First-principles data

Calculations on Nb6NiAu (space group Pm-3) with DFT (LDA) yield a density of states within about 0.4 eV of the Fermi energy of 1.180 states/eV per atom. With SevenNet-0 (machine-learned potential), we obtain for Zr4N3O (space group Cmmm) an elastic Debye temperature θ_D of 475.5 K. Calculations on a (11-20) slab of Rb2LiIrH6 (space group P-3m1) (8.9 Å thick film) with DFT (LDA) (remark: doubtful: it includes the strain energy of another functional's geometry) yield an E_surf of 0.41 J m-2. With hybrid DFT (HSE06), we obtain for Cu2PSe4 (space group I-42m) (remark: doubtful: it includes the strain energy of another functional's geometry) a ΔH_f of -0.16 eV/atom. With hybrid DFT (HSE06), we obtain for RhNi5Cu6 (space group P2/m) a calculated bandgap energy of 0.00 eV. With DFT (r2SCAN), we obtain for a (100) slab of Ca2Au2Zn (space group P4/mbm) (11.0 Å thick film) a ⟨d_NN⟩ of 2.797 Å, a slab thickness d between the centres of the outermost atoms of 10.25 Å and a minimum nearest-neighbour distance of 2.643 Å. Calculations on CoNiCu2 (space group R-3m) with DFT (LDA) yield a net spin moment of 0.42 μB per atom. Calculations on BiTeSeCl4 (space group P-1) with TASK yield a calculated bandgap energy of 1.59 eV. Calculations on a (110) slab of CeAl (space group Cmcm) (8.6 Å thick film) with DFT (PBEsol) yield a net spin moment of 0.45 μB per atom. Calculations on Li2ZnSi (space group P63/mmc) with hybrid DFT (HSE06) yield a density of states within about 0.2 eV of the Fermi energy of 0.068 states/eV per atom. With DFT (LDA), we obtain for a (010) film of TaW2Mo (about 11 Å thick (on the ordered crystal's own axes), with Ru for the outermost Mo) a density of states within about 0.2 eV of the Fermi energy of 0.640 states/eV per atom. With DFT (r2SCAN), we obtain for a (110) slab of FeCo2Ni2 (space group I4mm) (7.0 Å thick film) a net spin moment of 1.64 μB per atom. With PET-OMat-S (machine-learned potential), we obtain for a vanadium atom occupying a Ta lattice site (next to 12 Co) in Ta3RhCo8 (space group P2/m) (1 in every 6 substituted) a substitution energy E_sub of 0.49 eV. Calculations on the (110) surface of Cs2NaCrF6 (space group Fm-3m) (6.1 Å film) with hybrid DFT (HSE06) yield an electron affinity χ of 1.45 eV. Calculations on the neutral point defect V_Ag (site 4 of 4) in Ag7Al (space group P-1) (cell size N_atoms = 24) with DFT (r2SCAN) yield a mean outward relaxation of the nearest neighbours around the defect of -0.037 Å and a largest atomic shift in the host crystal of 0.101 Å. Calculations on the neutral point defect V_Ga (site 1 of 6) in InGa6P2As5 (space group Cm) (28-atom supercell, referenced to the pure elements) with hybrid DFT (HSE06) (remark: doubtful: it includes the strain energy of another functional's geometry) yield an E_f of 4.43 eV.